DFT results

Calculations on InScZnO4 in R3m (under 4 GPa) with DFT (LDA) yield a relative volume variation of -2.244 %.
With DFT-PBE, we obtain for Zr2Ti4NbN7 in R-3m (under 3 GPa) a relative volume variation of -1.091 %.